Computed values

Calculations on a Ge-for-Al substitution (13-fold site) in monoclinic Al<sub>8</sub>CuRh<sub>2</sub> (No. 12) (substituted fraction x = 1/24) with HSE06 (remark: doubtful: it includes the strain energy of another functional's geometry) yield a substitution energy of 0.43 eV.
With r2SCAN, we obtain for a P-for-S substitution in monoclinic La<sub>6</sub>SbTe<sub>3</sub>S<sub>2</sub> (No. 12) (substituted fraction x = 1/6) a lattice constant a of 7.671 Å, a lattice constant b of 13.29 Å, a lattice constant c of 7.866 Å, a mean distance from the doped site to its 6 nearest neighbours of 2.980 Å and a change in volume per atom of 0.440 %.
Calculations on a (10-10) slab of rhombohedral Sc<sub>2</sub>Te<sub>3</sub> (scandium(III) telluride) (No. 148) (film thickness 8.1 Å) with HSE06 yield a mean distance to the nearest neighbour of 2.766 Å, a distance between the film's outermost nuclei of 7.113 Å and a shortest distance between two atoms of 2.680 Å.
With MS2, we obtain for monoclinic MoCr<sub>7</sub>Ta<sub>4</sub> (No. 10) (distant pair) (remark: doubtful: it includes the strain energy of another functional's geometry) an interaction energy of the pair (negative for attraction) of -0.002 eV.
Calculations on triclinic Y<sub>5</sub>SiSe<sub>5</sub> (No. 2) with r2SCAN yield a density of states within about 0.4 eV of the Fermi level of 0.212 states/eV per atom.
With HSE06, we obtain for a (001) slab of orthorhombic MgSrGe (No. 62) (film thickness 12.7 Å) a theoretical smallest direct gap of 0.242 eV.
With r2SCAN, we obtain for monoclinic Rb<sub>2</sub>TeBr<sub>2</sub>Cl<sub>2</sub>I<sub>2</sub> (No. 12) an energy of formation of -1.27 eV per atom.
With r2SCAN+D3(BJ)+SOC, we obtain for tetragonal TaHfN (No. 129) a density of states within about 0.2 eV of the Fermi level of 0.444 states/eV per atom.
Calculations on a Ru-for-Ir substitution in cubic InIrY<sub>4</sub> (No. 216) (substituted fraction x = 1/4) with HSE06 yield a density of states within about 0.4 eV of the Fermi level of 0.607 states/eV per atom.
Calculations on an I-for-Se substitution in monoclinic La<sub>4</sub>Te<sub>2</sub>SeS (No. 10) (substituted fraction x = 1/4) with SOGGA (remark: doubtful: the average over energy may be far from the value at the Fermi level itself, and can even change the other way) yield a density of states within about 0.4 eV of the Fermi level of 0.591 states/eV per atom.
With HSE06, we obtain for a neutral O vacancy (3-fold site) in Hg2WO4 (C2/c) (28-atom cell, from the pure elements) (remark: doubtful: it includes the strain energy of another functional's geometry) a defect formation energy of 2.98 eV.
Calculations on a Sn-for-Si substitution in orthorhombic Ta<sub>5</sub>B<sub>2</sub>Si (No. 69) (substituted fraction x = 1/4) with WC yield a density of states within about 0.4 eV of the Fermi level of 0.344 states/eV per atom.
With LDA, we obtain for orthorhombic Al<sub>2</sub>GaAg<sub>3</sub> (No. 59) (remark: doubtful: it includes the strain energy of another functional's geometry) an energy of formation of -0.08 eV per atom.
Calculations on neutral antisite Si on the Sn sublattice in trigonal SnGeSi<sub>4</sub> (No. 164) (36-atom supercell) with HSE06 yield a density of states within about 0.4 eV of the Fermi level of 0.036 states/eV per atom.
Calculations on hexagonal ZnSrSi (No. 194) with r2SCAN+D3(BJ) yield a theoretical band gap of 0.00 eV.
Calculations on ZrS2 (Cmc21) with r2SCAN yield a theoretical band gap of 1.29 eV. Experiment gives ZrS2 (phase not stated) a band gap of 1.68 eV (indirect).
With r2SCAN, we obtain for monoclinic AlZnAuTi (No. 10) a density of 8.984 g/cm³, a mean distance to the nearest neighbour of 2.787 Å and a mean distance from Al to its 12 nearest neighbours of 2.804 Å.
Calculations on trigonal Co<sub>2</sub>Rh<sub>7</sub> (No. 162) with SevenNet-l3i5 (machine-learned potential) (remark: not the ground state) yield a shear modulus (Hill average) of 96.99 GPa, a Young's modulus (Hill average) of 252.7 GPa, an elastic constant C11 of 378.8 GPa, an elastic constant C12 of 154.1 GPa, an elastic constant C13 of 114.4 GPa and an elastic constant C33 of 399.4 GPa.
Calculations on the neutral Li interstitial in tetragonal FeCrTl<sub>2</sub>F<sub>6</sub> (No. 139) (30-atom supercell) with PBEsol yield a net spin moment of the cell of 23 μB.
Calculations on tetragonal Ni<sub>5</sub>Rh<sub>4</sub> (No. 139) with PBEsol yield a density of states within about 0.2 eV of the Fermi level of 1.615 states/eV per atom, a spin polarisation near the Fermi level of -11.76 %, a shear modulus (Hill average) of 117.4 GPa, a Young's modulus (Hill average) of 304.0 GPa, an elastic constant C11 of 425.5 GPa and an elastic constant C12 of 131.5 GPa.
With PBEsol, we obtain for a Ga-for-Sn substitution (site 1 of 2) in monoclinic Sn<sub>2</sub>GeSi<sub>11</sub> (No. 8) (substituted fraction x = 1/6) (remark: doubtful) a substitution energy of -0.41 eV.
Calculations on an atomically thin sheet of monoclinic ZnSnS<sub>2</sub> (No. 8) (1L) with PET-OMAD-S+D3(BJ) (machine-learned potential) yield an energy of formation of -0.38 eV per atom.
With LDA, we obtain for a (010) slab of orthorhombic Mo<sub>2</sub>WGe<sub>6</sub> (No. 71) (film thickness 16.4 Å) a work function of 4.62 eV.
With r2SCAN, we obtain for LaIr2CoAl4 (R-3m) a lattice constant a of 4.169 Å and a lattice constant c of 26.97 Å.